[r²SCAN] trigonal GeC (#156), B on the Ge site (site 5 of 5), 1/15 substitution: lattice constant a = 3.194 Å, lattice constant c = 13.09 Å, mean distance from the doped site to its 4 nearest neighbours = 1.758 Å, change in volume per atom = -3.067 %
[r²SCAN] In3Ga4P6As (Cm): lattice constant a = 17.54 Å, lattice constant b = 4.005 Å, lattice constant c = 9.837 Å
[r²SCAN] MnFe2Ni2 (R-3m), Cu substituting for Fe, 1 in 14: lattice constant a = 4.104 Å, lattice constant c = 12.22 Å, mean distance from the doped site to its 8 nearest neighbours = 2.457 Å, change in volume per atom = 0.058 %
[r2SCAN+D3(BJ)] tetragonal V3S2 (#139): lattice constant a = 3.074 Å, lattice constant c = 15.10 Å, density = 5.048 g/cm³, mean distance to the nearest neighbour = 2.392 Å, mean spacing of the layers = 7.552 Å
[HSE06] In3GaAl4Sb8 (Pm): lattice constant a = 7.726 Å, lattice constant b = 4.455 Å, lattice constant c = 14.78 Å, density = 4.962 g/cm³, mean distance to the nearest neighbour = 2.694 Å, β of the conventional cell = 100.1 °
[r²SCAN] TiMoSi4 (C2/m): lattice constant a = 13.76 Å, lattice constant b = 3.495 Å, lattice constant c = 7.066 Å, density = 5.009 g/cm³, mean distance to the nearest neighbour = 2.476 Å, β of the conventional cell = 90.12 °
[r²SCAN] hexagonal ZrO (#189), Li on the Zr site (3-fold site), 1/18 substitution: lattice constant a = 5.298 Å, lattice constant c = 3.160 Å, mean distance from the doped site to its 3 nearest neighbours = 2.164 Å, change in volume per atom = -0.512 %
[r²SCAN] tetragonal GaSn2Sb (#122): lattice constant a = 6.360 Å, lattice constant c = 12.79 Å, density = 5.508 g/cm³, mean distance to the nearest neighbour = 2.707 Å, shortest distance between two atoms = 2.651 Å
[r²SCAN] rhombohedral Cs2NaGaF6 (#166), Hg on the Na site, 1/4 substitution: lattice constant a = 6.255 Å, lattice constant c = 31.09 Å, mean distance from the doped site to its 6 nearest neighbours = 2.554 Å, change in volume per atom = 4.006 %
[r²SCAN] tetragonal ZrVAg (#129): lattice constant a = 3.088 Å, lattice constant c = 11.21 Å
[r²SCAN] trigonal LaCuS2 (#156): lattice constant a = 4.104 Å, lattice constant c = 6.240 Å, density = 4.863 g/cm³, mean distance to the nearest neighbour = 2.460 Å, shortest distance between two atoms = 2.284 Å [lab value: LaCuS2 (monoclinic, P21/c): density 5.3 g/cm³ (single crystal, X-ray density)]
[r²SCAN] orthorhombic CaFeGaO4 (#63): lattice constant a = 6.098 Å, lattice constant b = 9.261 Å, lattice constant c = 6.406 Å